First-principles data

With ωB97M-V//ωB97X-D3(BJ), we obtain for the gas-phase dissociative ionization e⁻ + SnH3(NHtBu) → SnH2(NHtBu)⁺ + H + 2 e⁻ (remark: not checked against measurements) a minimum energy thermochemically required for the reaction at 0 K of 9.60 eV.
With B2GP-PLYP-D3(BJ)//ωB97X-D3(BJ), we obtain for the gas-phase ion-pair formation e⁻ + TiFCl → TiF⁺ + Cl⁻ + e⁻ (remark: not checked against measurements) a minimum energy thermochemically required for the reaction at 0 K of 8.38 eV.
Calculations on the gas-phase dissociative ionization e⁻ + Fe(dmbd) → Fe⁺ + dmbd + 2 e⁻ (dmbd: 2,3-dimethylbutadiene) with B2GP-PLYP-D3(BJ)//ωB97X-D3(BJ) (remark: not checked against measurements; a ground state's spin is unsure) yield a minimum energy thermochemically required for the reaction at 0 K of 8.37 eV.
Calculations on the gas-phase dissociative ionization e⁻ + InF3(py) → InF2(py)⁺ + F + 2 e⁻ (py: pyridine) with B2GP-PLYP-D3(BJ)//ωB97X-D3(BJ) (remark: not checked against measurements) yield a minimum energy thermochemically required for the reaction at 0 K of 11.66 eV.
With r2SCAN-D4//ωB97X-D3(BJ), we obtain for the gas-phase dissociative ionization e⁻ + i-C3F7 → CF3CCF3 + F⁺ + 2 e⁻ (parent molecule: heptafluoroisopropyl radical) (remark: not checked against measurements) a minimum energy thermochemically required for the reaction at 0 K of 22.59 eV.
With PBE0-D3(BJ)//ωB97X-D3(BJ), we obtain for the gas-phase dissociative electron attachment e⁻ + AlMe2(NiPr2) → AlMe2⁻ + NiPr2 (remark: not checked against measurements) a minimum energy thermochemically required for the reaction at 0 K of 2.99 eV.
With CCSD(T)//ωB97X-D3(BJ), we obtain for the gas-phase dissociative electron attachment e⁻ + AlMe2(iBu) → AlMe2 + iBu⁻ (remark: not checked against measurements) a minimum energy thermochemically required for the reaction at 0 K of 3.29 eV.
Calculations on the gas-phase dissociative electron attachment e⁻ + PH2(NEt2) → PH2 + NEt2⁻ with PBE0-D3(BJ)//ωB97X-D3(BJ) (remark: not checked against measurements) yield a minimum energy thermochemically required for the reaction at 0 K of 2.03 eV.
Calculations on the gas-phase dissociative electron attachment e⁻ + TaCl3(NMe2) → TaCl3⁻ + NMe2 with ωB97M-V//ωB97X-D3(BJ) (remark: not checked against measurements; a ground state's spin is unsure) yield a minimum energy thermochemically required for the reaction at 0 K of 2.43 eV.
With PBE0-D3(BJ)//ωB97X-D3(BJ), we obtain for the gas-phase dissociative electron attachment e⁻ + PhCF3 → C7H5F2 (SMILES F[C](F)c1ccccc1) + F⁻ (parent molecule: trifluoromethylbenzene) (remark: not checked against measurements) a minimum energy thermochemically required for the reaction at 0 K of 1.63 eV.
With CCSD(T)//ωB97X-D3(BJ), we obtain for the gas-phase dissociative electron attachment e⁻ + BH2(NHtBu) → BH(NHtBu)⁻ + H (remark: not checked against measurements) a minimum energy thermochemically required for the reaction at 0 K of 4.50 eV.
With PBE0-D3(BJ)//ωB97X-D3(BJ), we obtain for the gas-phase dissociative electron attachment e⁻ + Sn(NHMe)4 → Sn(NHMe)3⁻ + NHMe (remark: not checked against measurements) a minimum energy thermochemically required for the reaction at 0 K of 0.66 eV.
Calculations on the gas-phase EI fragmentation pathway TeO2F2 + e⁻ → TeOF2 + O⁺ + 2e⁻ with ωB97M-V//ωB97X-D3(BJ) (remark: not checked against measurements) yield a minimum energy thermochemically required for the reaction at 0 K of 15.51 eV.
With B2GP-PLYP-D3(BJ)//ωB97X-D3(BJ), we obtain for the gas-phase dissociative electron attachment e⁻ + ReO(OMe) → ReO + OCH3⁻ (remark: not checked against measurements; a ground state's spin is unsure; lacks the spin-orbit correction) a minimum energy thermochemically required for the reaction at 0 K of 3.30 eV.
With CCSD(T)//ωB97X-D3(BJ), we obtain for the gas-phase ion-pair dissociation e⁻ + CoF(OH) → Co(OH)⁺ + F⁻ + e⁻ (remark: not checked against measurements) a minimum energy thermochemically required for the reaction at 0 K of 10.09 eV.
With PBE0-D3(BJ)//ωB97X-D3(BJ), we obtain for gas-phase negative ion formation via e⁻ + MoHF2 → MoHF + F⁻ (remark: not checked against measurements) a minimum energy thermochemically required for the reaction at 0 K of 2.01 eV.